Crystal & System & Theory & Remark & Activation entropy ΔS‡ at 298 K and 1 bar for the singlet pathway from isolated reactants [J/(mol K)] & Change in zero-point energy on going from the free reactants to the singlet transition state [kJ/mol] \\
\hline
gas-phase reaction MoO2(acac)2 + cyclo[NHSiH2NHSiH2] → MoO2(NHSiH2NHSiH2OC(CH3)(CHC(O)(CH3)))(acac) & second reactant: a molecular model of a silazane ring of two Si; surface modeled: silicon nitride; acac: acetylacetonate & ωB97X-D3(BJ) (ωB97X-V for some structures) & another of the model's groups binds in the highest saddle, which may lie too low; a structure keeps a stray imaginary mode & -202.4 & 7.0 \\
bimolecular gas-phase addition step H$_2$S + MoOCl$_4$ → Mo(OH)(SH)Cl$_4$ & - & ωB97X-D3(BJ) & - & -148.6 & 1.7 \\
the gas-phase oxidative addition IrH(CO)3 + HI → IrH2I(CO)3 & - & ωB97X-D3(BJ) & - & -141.3 & 3.4 \\